First-principles data

D022-TiGa3 [I4/mmm], (111) top surface, current in that plane and perpendicular to [1-10], single crystal with fully diffuse surfaces by r2SCAN + a Boltzmann size-effect model (remark: not checked against measurements; its bulk resistivity comes from a calculation that missed its lab check) -> resistivity of a 5 nm wide square wire at 295 K 39.9 uOhm cm, resistivity of a 10 nm wide square wire at 295 K 26.2 uOhm cm, resistivity of a 20 nm wide square wire at 295 K 19.2 uOhm cm
silicon (100) surface, initially bare with p(2×2) buckled dimers, after adsorption of 3.4 × 10¹⁴ HBr molecules/cm², 1.18 nm² slab cell by r2SCAN+rVV10 (remark: this method missed its lab check on level shifts) -> change in the vacuum level from the unmodified surface, with potentials aligned deep in the slab 0.24 eV
the gas-phase protolysis AlH(CH3)2 + N2H4 → Al(NH2NH)(CH3)2 + H2 by ωB97M-V//ωB97X-D3(BJ) -> molar reaction enthalpy Δ_rH at T = 298 K -88.6 kJ/mol, reaction Gibbs energy Δ_rG at 100 °C and 1 bar -70.7 kJ/mol, reaction Gibbs energy Δ_rG at 200 °C and 1 bar -66.7 kJ/mol, reaction Gibbs energy Δ_rG at 300 °C and 1 bar -63.2 kJ/mol, reaction Gibbs energy Δ_rG at 400 °C and 1 bar -60.0 kJ/mol
Ag [Fm-3m, #225], Ga on Ag's site at the intrinsic stacking fault on (111) by PBEsol on rescaled r2SCAN geometries (VASP) (remark: not checked against measurements) -> segregation energy at the site closest to the fault plane (negative = bound) -0.036 eV
MeOH adsorbed on bare θ-TaN(0001), ending in Ta, non-dissociative adsorption, θ = 1.12 nm⁻² by r2SCAN+rVV10 (remark: this method missed its lab check; the surface is metastable, as it has a lower form; at best metastable, as a reacted form is lower in r2SCAN+rVV10) -> E_slab+ads − E_slab − E_ads,free -1.12 eV
adsorbed BH₂OC(CF₃)(CHC(CF₃)(O)) on Ir(211) by RPBE//rev-vdW-DF2 (remark: the same calculation in rev-vdW-DF2 missed its lab check on binding energies; a bond is so stretched that an adsorbate may be little more than its pieces; some starts fell apart, so it may be short-lived) -> Gibbs free energy change on adsorption (harmonic) at 200 °C and 10 Pa 0.20 eV, Gibbs free energy change on adsorption (harmonic) at 300 °C and 10 Pa 0.49 eV, Gibbs free energy change on adsorption (harmonic) at 400 °C and 10 Pa 0.77 eV
clean (110)-oriented InAs surface, reaction Te (adatom) + As (top layer) → Te (top layer) + As (adatom) (an adatom's exchange into the top layer), in-plane supercell area 1.57 nm² by r2SCAN+rVV10 (remark: not checked against measurements; a lower path may exist) -> barrier height 1.18 eV, backward reaction barrier 0.81 eV
Al1 Au4 [P2₁3, #198], relaxed using the r2SCAN functional by r2SCAN + SOC + Boltzmann transport with a constant relaxation time (remark: the same calculation in r2SCAN missed its lab check on Hall coefficients for a constant mean free path; the mean Hall coefficient's sign depends on the scattering that is assumed) -> ordinary R_H at 295 K (low-field limit, negative if electron-like) -3.96 ×10⁻¹⁰ m³/C
ordered Hf₀.₅Zr₀.₅O₂ [Pc, #7], nearest-neighbor Si_Hf–F_O pair, polar orthorhombic phase, Hf and Zr in alternate (001) planes, charge +1, on the O site with 2 Hf at 2.04 to 2.13 Å and 1 Zr at 2.17 Å, atom: F with 1 Hf at 2.07 Å, 1 Zr at 2.19 Å and 1 O at 2.63 Å, part of the defect by r2SCAN ΔSCF (remark: such values missed their lab check, which had only other elements) -> F 1s XPS chemical shift vs. F on the O site (q = +1) -0.86 eV, initial-state contribution to the F 1s core-level shift relative to substitutional F on the O site in charge state +1 -0.86 eV, F 1s XPS shift due to final-state effects (referenced to fluorine substituting for oxygen in the +1 charge state) 0.00 eV
Mo [Im-3m, #229], Cu on Mo's site at the ⟨100⟩ edge dislocation, Burgers vector b = ⟨100⟩, ξ = ⟨011⟩, glide on (011), linear defect density of 1 per 8.9 Å by DFT (PBEsol) -> shortest interatomic distance to Cu in the bulk crystal 2.73 Å, Löwdin atomic charge on Cu (bulk) 0.59 e
gaseous Rh(acac)(C4H6)⁻, doublet, anion of: (acetylacetonato)(butadiene)rhodium by ωB97X-D3(BJ) -> zero point energy (ZPE) 5.397 eV
Ni1 Si1 [Pnma, #62], free-standing 1.84 nm thick (010) film, slab of 11 atomic layers, ordered N adlayer (3.5 atoms/nm²) on the top surface, 300 K, transport along [100] by RPBE on rescaled r2SCAN geometries (remark: not checked against measurements) -> width-normalized ballistic conductance at ΔE_F = -0.2 eV 11.1 G₀/nm, width-normalized ballistic conductance at ΔE_F = -0.1 eV 10.8 G₀/nm, width-normalized ballistic conductance at ΔE_F = +0.1 eV 11.9 G₀/nm, width-normalized ballistic conductance at ΔE_F = +0.2 eV 12.5 G₀/nm
Ni2Si [Pnma], free-standing 0.48 nm diameter [001] nanowire, 12 atoms per repeat, as Ni8Si4 by PBEsol on rescaled r2SCAN geometries (remark: this method missed its lab check on elements' work functions) -> WF 4.77 eV
amorphous In-Ga-Zn oxide (In:Ga:Zn = 2:1:1), O atom (bonded to 3 In and 1 Zn; 3.87 Å from the defect) at an O vacancy (charge 0; the missing O was bonded to 2 In, 1 Ga and 1 Zn; nearest metals Zn at 1.4 Å, In at 2.3 Å, In at 2.4 Å, Ga at 2.4 Å and Zn at 3.5 Å) by r2SCAN meta-GGA (remark: not checked against measurements; a learned potential made the glass; it may ionize in a larger cell; with the core hole its sign may differ) -> initial-state contribution to the O 1s binding energy shift from the average over O atoms in the defect-free film 0.19 eV, O 1s binding energy shift without final-state effects, relative to the same atom in the absence of the defect -0.31 eV
a-Al₂O₃ (7.2 OH/nm²), Ru atom (bonded to 8 C) of intact adsorbed RuCpEt(CO)2, 0.90 nm⁻² coverage by HSE06 ΔSCF on r2SCAN+rVV10 geometries (remark: not checked against measurements; one small patch, and a learned potential made the glass; the surface is metastable, as it has a lower form; less sure for a transition metal in a compound) -> core-level Ru 3d5/2 binding-energy shift (relative to Ru bonded to 8 C in gaseous RuCpEt(CO)2) -0.01 eV
oxygen interstitial (O_i) in amorphous Ga₂O₃, peroxide dumbbell when relaxed at charge 0, O–Ga bonds of 1.97/1.98 Å at one end and 1.94/1.95 Å at the other, ε_F at CBM, vs. ½O₂ by DD-PBE0 (remark: a learned potential made the glass; not checked against measurements, and a related check on crystals missed; one site in one model) -> charged-state formation energy (q = 0) 0.92 eV, charged-state formation energy (q = -2) -3.24 eV
the aqueous cleavage of the Si-N bond of Si(OH)-NH at a corner of the cage Si4(NH)6, whose other corners bear H (a cluster model of silicon nitride) by H3PO4, 3 further explicit waters, etchant at 1 mol/L, an alternative to the lowest path found, direct path with no adduct by LC-ωPBE-D3(BJ)/SMD//B3LYP-D4 (remark: this method missed its lab check; ωB97M-V's Si-N barriers are far below those from measured etch rates) -> Gibbs free energy barrier at 25 °C (largest rise from the reactants or any preceding minimum) 23.1 kJ/mol
gas-phase reaction Ru(C2H5)Cp(CO) + B(OH)(OSiH3)2 → RuH(OB(OSiH3)2)(C2H5)Cp(CO), second reactant: a molecular model of boron's hydroxyl; surface modeled: silica by ωB97M-V//ωB97X-D3(BJ) (remark: not checked against measurements; a species has a lower, rearranged form) -> molar reaction enthalpy Δ_rH at T = 298 K 30.7 kJ/mol, reaction Gibbs energy Δ_rG at 100 °C and 1 bar 100.8 kJ/mol, reaction Gibbs energy Δ_rG at 200 °C and 1 bar 120.7 kJ/mol, reaction Gibbs energy Δ_rG at 300 °C and 1 bar 140.6 kJ/mol, reaction Gibbs energy Δ_rG at 400 °C and 1 bar 160.4 kJ/mol
Ge-substituted wurtzite Al₀.₇₅Sc₀.₂₅N (cation-site fraction 12.5%) with compensating cation vacancies (cation-site fraction 4.17%), single-domain, fully relaxed Al₂₈Sc₁₂Ge₆N₄₈ supercell, one special quasi-random structure by r2SCAN meta-GGA (remark: the same calculation in r2SCAN+rVV10 missed its lab check) -> d33 12.4 pm/V, d31 -4.0 pm/V, d15 -2.7 pm/V, d33,f of a substrate-clamped film along the c axis 8.91 pm/V
free-standing HfO₂ slab (parent phase: tetragonal P42/nmc, orientation: (101), cation layers: 2), indexing cell 3.6 Å × 3.6 Å × 5.2 Å, H₂O uptake of 4 per 45 Å² per side by HSE06 on r2SCAN+rVV10 geometries (remark: not checked against measurements; it may have no barrier to the lower form; sensitive to the arrangement of H; only metastable) -> absolute value of the vacuum-level discontinuity across the film 0.00 eV, ionization potential change ΔI compared with the bare slab (bulk valence band top to vacuum level, both faces averaged) -1.81 eV
reaction Al(C2H5)2(EtCp)* → Al(C2H5)2* + (EtCp)* on Al/Ni-terminated NiAl(110) by RPBE//rev-vdW-DF2 (remark: this method puts whole depositions too far uphill; a bond is so stretched that an adsorbate may be little more than its pieces) -> reaction energy for separately adsorbed reactants and products -0.42 eV
interstitial H in a non-crystalline In-Ga-Zn mixed oxide (In:Ga:Zn = 1:2:1 by moles of metal), E_F = E_CBM, μ = ½E(H₂) by r2SCAN meta-GGA (remark: a learned potential made the glass; the activation energy is too high, to judge by measurements) -> σ(E_f,min + E_m,LR) over samples, q = +1 0.11 eV
2-atom Pt nanocluster on a single-layer 1T-SnS₂ nanosheet, lowest-energy structure found, surface reactions included by DFT (PBEsol) (remark: the same calculation in r2SCAN+rVV10 missed its lab check; it reacts with the surface, and a lower structure may well be missing; the program warned about an electronic state) -> average energy per atom needed to remove all atoms of the cluster from the surface to vacuum as free atoms 5.84 eV
a-TiO₂ (4.1 OH/nm²), reaction [C5H7O2]* + Hf(NMe2)4 → NMe2* + [C5H7O2]Hf(NMe2)3* (Hf(NMe2)4 = tetrakis(dimethylamido)hafnium) at a full inhibitor layer of acetylacetone (enol) (bound by Hacac + OH* → C5H7O2* + H2O; 2.0 per nm²), less one molecule per cell,, surface cell area 1.46 nm², p = 10 Pa by transition-state theory on HSE06-D3(BJ)//r2SCAN+rVV10 (remark: not checked against measurements; from a constrained structure, not a true saddle; one patch of a glass that a learned potential made; the product can fall back, so it assumes a further step that takes 1 s; with estimated vibrations) -> log10 of net reaction events per site per second at 150 °C, disregarding competing reactions -5.5, log10 of net reaction events per site per second at 250 °C, disregarding competing reactions -6.9, log10 of net reaction events per site per second at 350 °C, disregarding competing reactions -9.0